Q: What does r²SCAN give for Au2Ba4HfO8Sc2 (space group I4/mmm)?
A: The magnetic moment is 0.00 μB/atom.